DFT results

Q: What does ωB97M-V//ωB97X-D3(BJ) give for CH2SH⁺ → CH2⁺ + SH (gas phase) (parent molecule: sulfanylmethyl radical) (remark: not checked against measurements)?
A: The dissociation energy at 0 K is 6.63 eV.

Task: estimate the ωB97M-V//ωB97X-D3(BJ) result for the gas-phase dissociation Sb(NMe2)⁺ → Sb⁺ + NMe2 (remark: not checked against measurements; an atom's spin-orbit lowering may be too small).
Answer: dissociation energy at 0 K 3.61 eV

Task: estimate the ωB97M-V//ωB97X-D3(BJ) result for the gas-phase dissociation GaCl(NMe2)⁺ → Ga(NMe2) + Cl⁺ (remark: not checked against measurements).
Answer: dissociation energy at 0 K 8.20 eV

Task: estimate the ωB97M-V//ωB97X-D3(BJ) result for the gas-phase dissociation Hf(NH2)2(NMe2)⁻ → Hf(NH2)2⁻ + NMe2 (remark: not checked against measurements).
Answer: dissociation energy at 0 K 3.86 eV

Q: What does ωB97M-V//ωB97X-D3(BJ) give for the gas-phase dissociation SiMe2Br2⁺ → SiMe2Br + Br⁺ (remark: not checked against measurements)?
A: The dissociation energy at 0 K is 6.16 eV.

Task: estimate the ωB97M-V//ωB97X-D3(BJ) result for the gas-phase dissociation GaMeF2⁺ → GaMeF + F⁺ (remark: not checked against measurements).
Answer: dissociation energy at 0 K 11.79 eV

Q: What does ωB97M-V//ωB97X-D3(BJ) give for the gas-phase dissociation SnCl3(OEt)⁻ → SnCl2(OEt) + Cl⁻ (remark: not checked against measurements)?
A: The dissociation energy at 0 K is 2.22 eV.

Task: estimate the ωB97M-V//ωB97X-D3(BJ) result for Co(CO)3(NO)⁺ → Co(CO)2(NO)⁺ + CO (gas phase) (remark: not checked against measurements; far from the other functionals; spin-contaminated).
Answer: dissociation energy at 0 K 0.91 eV

Q: What does ωB97M-V//ωB97X-D3(BJ) give for the gas-phase dissociation GeMe(NH2)⁺ → Ge(NH2) + CH3⁺ (remark: not checked against measurements)?
A: The dissociation energy at 0 K is 4.32 eV.

Task: estimate the ωB97M-V//ωB97X-D3(BJ) result for the gas-phase dissociation GaMe2(GeH3)⁻ → GaMe(GeH3)⁻ + CH3 (remark: not checked against measurements).
Answer: dissociation energy at 0 K 1.95 eV

Task: estimate the ωB97M-V//ωB97X-D3(BJ) result for SiOBr2⁻(g) → SiOBr⁻(g) + Br(g) (remark: not checked against measurements).
Answer: dissociation energy at 0 K 2.10 eV

Q: What does ωB97M-V//ωB97X-D3(BJ) give for the gas-phase dissociation Ge(CH2Ph)Cl3⁺ → GeCl3⁺ + CH2Ph (remark: not checked against measurements)?
A: The dissociation energy at 0 K is 2.62 eV.